According to r2SCAN+D3(BJ), Sn3GeS4Se2Te2 (Cm) (remark: doubtful: the cell and its end members may not have kept one structure) has a Ge2S2SeTe–Sn2S2SeTe mixing energy (Pm endmembers as reference) of 13.51 meV per atom.